Computed values

SevenNet-0 (machine-learned potential) gives InGaAlSb$_{3}$ (space group Cm, No. 8) a Debye characteristic temperature from elastic data of 176.8 K.

HSE gives a sheet of VSe2 (on the lattice of MoSe2) a net magnetization of 0.3 μB/atom.